First-principles data

When a Si dangling bond (backed by two O and one Si) with added O near the interface of SiO2 on Si(001) (model 2) (0.9 Å into the amorphous SiO2 from interface 1) is calculated with r2SCAN meta-GGA (remark: one site in one model; shallow levels aren't counted; a lower structure may be missing; the passivant also bonds to other atoms), the stable charge with the Fermi level at the VBM of Si is 1 e and the stable charge with the Fermi level at the CBM of Si is -1 e.